* TiSeS₄ (space group P2/m): DFT (LDA) (remark: doubtful: it relaxed to a cell whose proportions differ from the given one's by over 8%) volume 18.7 Å³ per atom
* Ti₂AuAg (space group Pmm2): MACE-MPA-0 (machine-learned potential) volume 17.1 Å³ per atom
* C8H8ClNO6 (space group P-1), at 2 GPa: HSE06+D3 calculated band gap 3.46 eV
* Ta₄IrZn₃ (space group Pmmm): HISS volume 15.8 Å³ per atom